Simulation summary

Task: estimate the harmonic transition-state theory on r2SCAN+rVV10//rev-vdW-DF2 result for the reaction Rh(Me-amd)(CO)₂* → Rh(CH₃NC(CH₃)NCH₂)(CO)₂* + H* on Rh(111) precovered with 23.5 B per nm² (1.57 nm² cell, Me-amd: N,N'-dimethylacetamidinate) (remark: the same calculation in rev-vdW-DF2 missed its lab check on clean surfaces' barriers; the surface itself rearranges; the layer rearranges into a lower form than its reference; an adsorbed state may be short-lived; the layer has a lower arrangement that the search missed; the search may have missed a lower arrangement of the layer; the slab's lower magnetic state isn't used).
Answer: log10 of the backward rate constant in s⁻¹ (300 °C, per site at unit coverages) -4.1

Q: What does binary-encounter-Bethe (BEB) theory on G0W0 levels//ωB97X-D3(BJ) give for gaseous SiH(OEt)3 (name: triethoxysilane) (remark: not checked against measurements)?
A: The total electron-impact ionization cross section at 12 eV is 0.352 Å², the total electron-impact ionization cross section at 15 eV is 2.41 Å², the total electron-impact ionization cross section at 20 eV is 7.86 Å², the total electron-impact ionization cross section at 30 eV is 16.3 Å², the total electron-impact ionization cross section at 50 eV is 23.7 Å² and the total electron-impact ionization cross section at 70 eV is 25.6 Å².

Q: What does PBEsol on HSE06 geometries give for Ru on Ti's site in rutile TiO2 (P42/mnm) (charge 0, spin 1, about D2h symmetry, nucleus: Ti with 6 O at 1.91 to 1.99 Å, 2.93 Å from the atom with the most spin, mean of 2 alike)?
A: The net spin on the atom (in its Voronoi cell) is -0.002 electrons.

Task: estimate the B3LYP-D4/C-PCM result for the first intermediate in the aqueous cleavage of the Si-Si bond of SiH(OH)2-SiH3 (a cluster model of silicon) by NH2O⁻ (3 further explicit waters, etchant at 1 mol/L, associative path; at this point: adduct).
Answer: Si-Si distance (bond to the leaving group) 2.369 Å

Task: estimate the r2SCAN+rVV10//rev-vdW-DF2 result for Ru(CO)5 adsorbed on Al-terminated RuAl(100) precovered with 6.2 CH3 per nm² (1.61 nm² cell) (remark: the same calculation in rev-vdW-DF2 missed its lab check on clean surfaces).
Answer: adsorption energy (negative if bound) -1.07 eV and change in adsorption energy from the clean surface (positive if weaker) 1.23 eV

Q: What does r2SCAN+rVV10 give for one Cl2 molecule in SiO₂ glass of ordinary density modelled by the bond-switching method (static, min.-energy site, 1 cell, d(center–nearest atom) = 3.1 Å in pristine glass, min. contact d(Cl···O) = 3.15 Å) (remark: the glass is a bond-switching model)?
A: The Bader charge of the molecule is 0.01 e, the bond length in the molecule is 1.978 Å, the largest displacement of an atom of the glass is 0.05 Å and the strain energy of the glass is 0.02 eV.

Q: What does r2SCAN+rVV10 give for the reaction WF6 → WF5* + F* (dissociative adsorption) on GaAs(110) clean surface (surface supercell of 1.35 nm²)?
A: The length of the new W-As bond in the product is 2.52 Å and the length of the new F-Ga bond in the product is 1.77 Å.

Task: estimate the r²SCAN result for a Hf atom (bonded to 6 O at 2.05 to 2.23 Å and 1 N at 2.17 Å; bonded to the added N; 2.7 Å into the monoclinic HfO2(001) from the electrode's outer plane) at interstitial N (1.4 Å outside the electrode's outer plane) in a stack of TiN(111)/m-HfO₂(001)/TiN(111) stack (remark: one small model of the interface).
Answer: Bader charge of Hf (ground state) 2.58 e and gain of electrons on the atom with a core hole (in the bands within about 1 eV of the Fermi level) 0.71